{"compound": "InTi5Te8", "space_group": "C2/m", "method": "r²SCAN+rVV10", "average Bader volume of In [Å3]": 29.7, "average Bader volume of Ti [Å3]": 11.6, "average Bader volume of Te [Å3]": 34.8}
{"compound": "C8H15N5O8", "space_group": "P-1", "method": "r²SCAN+rVV10", "CBM effective mass [m_0]": 6.60}
{"compound": "MgSc2MoO6", "space_group": "No. 1", "method": "r²SCAN+U", "total magnetic moment per atom [μ_B/atom]": 0.00}
{"compound": "Y2InN", "space_group": "P63/mmc", "method": "r²SCAN", "V/N [Å3/atom]": 21.2}